intermetallic Pd5Al3 (Pbam, no. 55) | DFT (r2SCAN) | EPC constant λ: 0.27 | relative contribution of the three lowest phonon branches to λ: 21 % | Tc: 0.00 K | anisotropic Tc: 0.00 K | phonon-enhanced Sommerfeld coefficient: 8.3 mJ/(K² mol of formula units) | N(EF) for both spins: 0.35 per eV per atom
intermetallic CaGa2 (P6_3/mmc, no. 194) | DFT (r2SCAN) | EPC constant λ: 0.10 | relative contribution of the three lowest phonon branches to λ: 22 % | Tc: 0.00 K | anisotropic Tc: 0.00 K | phonon-enhanced Sommerfeld coefficient: 0.67 mJ/(K² mol of formula units) | N(EF) for both spins: 0.09 per eV per atom
Fe2MnGa (P4/mmm) | DFT (PBEsol) | electron-phonon mass enhancement parameter λ of minority-spin carriers: 0.43 | electron–phonon transport coupling constant λtr for minority-spin carriers: 0.45
SmIr2Ge2 (samarium iridium germanide) (P4/nmm, no. 129) | DFT (r2SCAN) | EPC constant λ: 0.70 | relative contribution of the three lowest phonon branches to λ: 42 % | critical temperature for superconductivity with the 4f electrons treated as nonmagnetic: 2.7 K | SC transition temperature including gap anisotropy in the absence of 4f moments: 3.0 K | superconducting transition temperature from the McMillan equation without 4f moments: 3.1 K | superconducting transition temperature from the Allen–Dynes equation without 4f moments: 3.2 K
WGe2 (tungsten germanide) (I4/mmm, no. 139) | DFT (r2SCAN) | EPC constant λ: 0.20 | relative contribution of the three lowest phonon branches to λ: 59 % | Tc: 0.00 K | anisotropic Tc: 0.00 K | phonon-enhanced Sommerfeld coefficient: 1.5 mJ/(K² mol of formula units) | N(EF) for both spins: 0.17 per eV per atom
intermetallic CaZn2 (P6_3/mmc, no. 194) | DFT (r2SCAN) | EPC constant λ: 0.42 | relative contribution of the three lowest phonon branches to λ: 18 % | Tc: 0.34 K | anisotropic Tc: 0.37 K | McMillan Tc: 0.38 K | Tc^AD: 0.39 K
Cu3Si (copper silicide) (Cmmm, no. 65) | DFT (r2SCAN) | EPC constant λ: 0.35 | relative contribution of the three lowest phonon branches to λ: 42 % | Tc: 0.00 K | anisotropic Tc: 0.18 K | phonon-enhanced Sommerfeld coefficient: 3.5 mJ/(K² mol of formula units) | N(EF) for both spins: 0.27 per eV per atom
intermetallic YPdIn (P-62m, no. 189) | DFT (r2SCAN) | EPC constant λ: 0.75 | relative contribution of the three lowest phonon branches to λ: 26 % | Tc: 3.9 K | anisotropic Tc: 4.1 K | McMillan Tc: 4.2 K | Tc^AD: 4.4 K